r²SCAN gives SiGe (F-43m) with C on 3.7% of the Si sites (8.7×10²⁰ cm⁻³) (ordered alloy, periodic array of neutral dopants, at the undoped r2SCAN lattice, no spin-orbit coupling) (remark: not checked against measurements) an Ec(L) − E_CBM in the undoped host of 0.421 eV.
harmonic transition-state theory on RPBE//rev-vdW-DF2 gives the surface reaction SiH2OC(CH3)(CHC(CH3)(O))(ads) → acac(ads) + SiH2(ads) on IrSi(011) with Si termination (lattice parameters b < a < c) (acac: acetylacetonate) (remark: the saddle is mainly another motion than the bond's breaking) a log10 of the forward rate coefficient in s⁻¹ at 200 °C of 3.7, a log10 of the forward rate coefficient in s⁻¹ at 300 °C of 5.6, a log10 of the forward rate coefficient in s⁻¹ at 400 °C of 7.0 and a log10 of the backward rate constant in site⁻¹ s⁻¹ at 300 °C and unit coverages of 12.1.
r2SCAN-D4/SMD//B3LYP-D4 gives CH3C(O)OOH + SiH2(OH)(SiH3) → CH3COOH + SiH2(OH)(OSiH3) (in water) (non-ionized species at 1 mol·L⁻¹ in pure water, solvent not modeled explicitly) (remark: checked against only a few measurements) a G(products) − G(reactants) at 25 °C of -519.3 kJ/mol.
r2SCAN ΔSCF predicts that an O atom (neighbours Ga at 1.83 Å (which has 4 O), Ga at 1.84 Å (4 O), Zn at 2.35 Å (5 O), In at 2.37 Å (6 O)) in amorphous InGaZnO_x (In/Ga/Zn molar ratio 2/3/1) (defect-free, melt-quenched sample 1) (remark: not checked against measurements; a learned potential made the glass) has an O 1s XPS binding energy shift vs. the mean over O atoms in the defect-free film of 0.21 eV.
r2SCAN+rVV10 with PBEsol's Born charges and ε∞ gives the rock-salt polymorph of MgO (single-domain R-3m phase at 0 K, (111) thin film with +1% in-plane biaxial strain, axes apc ≤ bpc ≤ cpc, strain held fixed) (remark: not checked against measurements; r2SCAN+rVV10 misses the rise in permittivity seen in real (Be,Mg)O films) an out-of-plane dielectric constant between fields of ±1 MV/cm of 9.90, a P_ind normal to the film (E = 1 MV/cm) of 0.79 μC cm⁻² and a stored energy density at an out-of-plane field of 1 MV/cm of 0.39 J/cm³.
HSE06 on r2SCAN+rVV10 geometries predicts that monoclinic (P21/c) ZrO2 with Dy on 18.8% of the cation sites and compensating vacancies on 4.69% of the O sites (stress-free, one quasi-random Zr26Dy6O61 cell) (remark: not checked against measurements; 4f levels left out) has a calculated E_gap (counting any defect levels) of 5.16 eV.
ωB97M-V/C-PCM//B3LYP-D4 gives the aqueous cleavage of the Ge-Ge bond of GeH2F-GeH3 (a cluster model of germanium) by F⁻ (3 further explicit waters, etchant at 1 mol/L, an alternative to the lowest path found, associative path) (remark: this method missed its lab check; rough, as a constrained structure stands in for a saddle; ωB97M-V's barriers for Ge and SiGe are far above those from measured etch rates) an activation free energy at 25 °C (largest rise from the reactants or any earlier minimum) of 112.7 kJ/mol.
PBEsol (partly with r2SCAN force constants) + T-matrix gives the C_Al defect in cubic aluminum phosphide (q = +1) (remark: not checked against measurements; the defect's scattering is probably a little low; a weak resonance can come from the cell's size) a ν_res for phonon scattering of 6.1 THz.
scalar-relativistic r2SCAN predicts that a single gas-phase pair of neutral Be and Rh atoms (zero of energy at infinitely separated atoms, lowest electronic state obtained) (remark: not checked against measurements) has an interatomic potential at 0.125 Å of 8312.2 eV, an interatomic potential at 0.15 Å of 6016.0 eV, an interatomic potential at 0.2 Å of 3538.8 eV, an interatomic potential at 0.25 Å of 2289.4 eV, an interatomic potential at 0.3 Å of 1530.3 eV and an interatomic potential at 0.35 Å of 1044.4 eV.
LDA gives Al- and Nb-codoped o-HfO2 (Pca2₁), Al at 6.25% and Nb at 6.25% of the cation sublattice (zero external stress, one special quasi-random Hf28Al2Nb2O64 cell, domain-wall-free switching with interchange of the spacer and polar layers) (remark: the same calculation in r2SCAN+rVV10 missed its lab check; real films switch at far lower fields) an intrinsic coercive field from max. dE/dP along the path, forward switching of 15.9 MV/cm and an intrinsic coercive field from max. dE/dP along the path, backward switching of 14.2 MV/cm.
DD-r2SCAN predicts that the Cr_Al defect in α-alumina (spin-polarized, total moment 2 μB at charge state +1 and 3 μB at charge state 0) (remark: such barriers missed their lab check, and real ones can be far lower) has a hole capture barrier Eb (classical, CCD, initial charge state q = 0) of 0.14 eV and a Marcus-theory energy barrier to hole capture, initial charge 0 of 0.11 eV.
r2SCAN + transition-state theory with r2SCAN vibrations predicts that Ru2Si (space group Pnma) (stoichiometric crystal) (remark: this method missed its lab check on diffusion in compounds; a lower path may exist) has an Arrhenius activation energy of the a-axis net-transport diffusion coefficient (not the tracer one) of Si at 300 °C of 3.77 eV, a base-10 logarithm of the net-transport diffusion coefficient of silicon along [100], as distinct from its tracer value, in cm²/s at 100 °C of -51.2, a base-10 logarithm of the net-transport diffusion coefficient of silicon along [100], as distinct from its tracer value, in cm²/s at 300 °C of -33.6, a base-10 logarithm of the net-transport diffusion coefficient of silicon along [100], as distinct from its tracer value, in cm²/s at 400 °C of -28.6, a pre-exponential term D0 of Si diffusion along [100] (net transport, not tracer) of 0.4 cm²/s and a Va of D_Si parallel to the a-axis (net-transport diffusivity, not tracer) of 0.95 atomic volumes.
ωB97X-D3(BJ) predicts that gaseous RuI2 (name: ruthenium diiodide) has a ZPE of 0.032 eV.
r²SCAN gives Ge replacing Rh at the peak of the γ-surface path for a 1/6[11-2] displacement on (111) in cubic rhodium (Rh) (space group Fm-3m) a Q_Bader(Ge), site nearest the fault plane of 0.45 e, a d_min(Ge–X) at the site nearest the fault plane, X = any neighboring atom of 2.609 Å, a germanium Bader net charge away from the fault (bulk-like site) of 0.46 e, a shortest interatomic distance to Ge at a site far from the fault of 2.679 Å and a relaxation volume Ω_rel in the bulk-like region distant from the fault of 0.3 Å^3.
r2SCAN with spin–orbit coupling + Boltzmann transport predicts that Ca2Pd3Ge (space group R-3m) (remark: the same calculation in r2SCAN missed its lab check) has an EMFP at 295 K, ∥ a (ρλ product / phonon-limited resistivity) of 15.2 nm, an EMFP at 295 K, ∥ c (ρλ product / phonon-limited resistivity) of 15.5 nm, a current-weighted electron mean free path along the a axis at 295 K of 16.8 nm and an electron mean free path along [001], weighted by contribution to the current, at 295 K of 16.7 nm.
HSE06-D3(BJ)//r2SCAN+rVV10 predicts that the reaction Hf* + 4 F* + 2 Hhfac(g) → Hf vacancy + HfF2(hfac)2(g) + 2 HF(g) at a top Hf atom (originally bonded to 5 F and 1 O) on non-crystalline HfO2 with 6.7 F atoms per square nanometre (A = 1.19 nm² per surface cell) (remark: r2SCAN+rVV10 missed its lab check on which materials etch; one patch of a glass that a learned potential made; the surface is metastable, as it has a lower form) has a ΔE_overall per atom removed of 3.54 eV.